Calculated properties

Task: estimate the r2SCAN shifted to the HSE06 gap result for BaTaF7 (space group P21/m, no. 11).
Answer: refractive index at long wavelengths 1.55, electronic permittivity 2.41, refractive index at 589 nm 1.56, birefringence at long wavelengths 0.013, birefringence at 589 nm 0.014 and Abbe number 80

Q: What does r2SCAN+rVV10 give for Tm<sub>2</sub>Te<sub>5</sub>O<sub>13</sub> (space group P-1) (remark: 4f levels left out)?
A: The calculated band gap is 3.3 eV.